DFT results

compound & system & theory & remark & orientationally averaged static electronic polarizability [Å^3] \\
\hline
gaseous SiHCl2 & name: dichlorosilyl radical & ωB97M-V without VV10//ωB97X-D3(BJ) & not checked against measurements & 8.53 \\
gaseous AsH(OH) & name: hydrido(hydroxo)arsenic & ωB97M-V without VV10//ωB97X-D3(BJ) & not checked against measurements & 5.67 \\
gaseous Mo(EtCp)2 & name: bis(ethylcyclopentadienyl)molybdenum & ωB97M-V without VV10//ωB97X-D3(BJ) & not checked against measurements & 27.6 \\
gaseous Ni(CO)3(PF3) & name: tricarbonyl(trifluorophosphine)nickel & ωB97M-V without VV10//ωB97X-D3(BJ) & not checked against measurements & 14.2 \\
gaseous MoCp(CO)2 & name: dicarbonyl(cyclopentadienyl)molybdenum & ωB97M-V without VV10//ωB97X-D3(BJ) & not checked against measurements & 18.6 \\
gaseous TaMeCl2 & name: dichloro(methyl)tantalum & ωB97M-V without VV10//ωB97X-D3(BJ) & not checked against measurements; a ground state's spin is unsure & 13.0 \\
gaseous PH2Et & name: ethylphosphine & ωB97M-V without VV10//ωB97X-D3(BJ) & not checked against measurements & 8.15 \\
gaseous HfCl2I & name: dichloroiodohafnium & ωB97M-V without VV10//ωB97X-D3(BJ) & not checked against measurements & 15.6 \\
gaseous InMe2(NEt2) & name: (diethylamido)dimethylindium & ωB97M-V without VV10//ωB97X-D3(BJ) & not checked against measurements & 18.5 \\
gaseous CHBrI2 & name: bromodiiodomethane & ωB97M-V without VV10//ωB97X-D3(BJ) & not checked against measurements & 15.3 \\
gaseous AlH3(NMe3) & name: trihydrido(trimethylamine)aluminium & ωB97M-V without VV10//ωB97X-D3(BJ) & not checked against measurements & 11.9 \\
gaseous InMeF2 & name: difluoro(methyl)indium & ωB97M-V without VV10//ωB97X-D3(BJ) & not checked against measurements & 6.76 \\
gaseous Mo(allyl)3 & name: tris(allyl)molybdenum & ωB97M-V without VV10//ωB97X-D3(BJ) & not checked against measurements & 22.0 \\
gaseous SnF(NH2) & name: amidofluorotin & ωB97M-V without VV10//ωB97X-D3(BJ) & not checked against measurements & 7.50 \\
gaseous GeCl4 & name: germanium tetrachloride & ωB97M-V without VV10//ωB97X-D3(BJ) & not checked against measurements & 12.5 \\
gaseous SiH3 & name: silyl radical & ωB97M-V without VV10//ωB97X-D3(BJ) & not checked against measurements & 5.18 \\
gaseous Hf(NMe2)2(OH) & name: bis(dimethylamido)(hydroxo)hafnium & ωB97M-V without VV10//ωB97X-D3(BJ) & not checked against measurements & 19.3 \\
gaseous HfCl3(StBu) & name: (tert-butanethiolato)trichlorohafnium & ωB97M-V without VV10//ωB97X-D3(BJ) & not checked against measurements & 22.7 \\
gaseous P(NH2)3 & name: triaminophosphine & ωB97M-V without VV10//ωB97X-D3(BJ) & not checked against measurements & 8.48 \\
gaseous AlH2(NMe3) & name: dihydrido(trimethylamine)aluminium & ωB97M-V without VV10//ωB97X-D3(BJ) & not checked against measurements & 14.1 \\
gaseous BaMe & name: methylbarium & ωB97M-V without VV10//ωB97X-D3(BJ) & not checked against measurements & 41.0 \\
gaseous Al(iBu)3 & name: triisobutylaluminium (TIBA) & ωB97M-V without VV10//ωB97X-D3(BJ) & not checked against measurements & 26.3 \\
gaseous Hf(NMe2)2(NEtMe) & name: bis(dimethylamido)(ethylmethylamido)hafnium & ωB97M-V without VV10//ωB97X-D3(BJ) & not checked against measurements & 26.1 \\
gaseous MoO2Cl(OEt) & name: chloro(ethoxo)dioxomolybdenum & ωB97M-V without VV10//ωB97X-D3(BJ) & not checked against measurements & 12.9 \\